monoclinic KVO2(SeO4)·3H2O [P21] by DFT (r2SCAN) => electron effective mass along [100] 1.4 mₑ, m_e* along b 18 mₑ, effective mass of electrons along the ab-plane normal 31 mₑ
monoclinic AlSb2S4Cl [C2/m] by r2SCAN+rVV10 => Al–S nearest-neighbor distance 2.32 Å, Sb–S nearest-neighbor distance 2.48 Å, Al–Cl nearest-neighbor distance 2.54 Å